crystal  space group  case  functional  remark  ΔH_f [eV atom⁻¹]
ordered Mg₀.₂₅Zn₀.₇₅WSe₄  #5  -  PBEsol  -  -0.25
TaNb₂Si₆  #24  I212121 atomic arrangement with 33% mixed pairs  vdW-DF-cx  doubtful: it includes the strain energy of another functional's geometry  -0.58
KNaZn₃O₄  #8  -  PBEsol  -  -1.45
La₄TiPS₂  #10  -  r2SCAN  -  -1.36